DFT results

## BaCuTeF (P4/nmm)
HSE06 results
calculated direct band gap: 2.01 eV
mass density: 6.20 g/cm^3
energy relative to competing phases: -25 meV/atom
observed: band gap = 2.3 eV (298 K, bulk sample)